Simulation summary

crystal; symmetry; system; functional; E_surf [J m⁻²]
Mg4HgCd11Te16; I-42m; (101) surface; DFT-r2SCAN; 0.28
bismuth tin selenide (Bi2Sn4Se7); C2/m, no. 12; (11-1) face; RPBE; 0.03
AgCu2SbSe4; I-4; (121) surface; r²SCAN+rVV10; 0.47
half-Heusler MgAuSn(110) surface; -; -; DFT-r2SCAN; 0.90
gadolinium silver bromide (GdAg3Br6); C2, no. 5; (20-1) face; r²SCAN+rVV10; 0.32
TiReB; P-62m; (21-30) surface; DFT-r2SCAN; 2.92
lead tin sulfide (PbSnS2); Pmn2_1, no. 31; (121) face; r²SCAN+rVV10; 0.45
strontium copper scandium telluride (SrCuScTe3); Cmcm, no. 63; (130) face; r²SCAN+rVV10; 0.53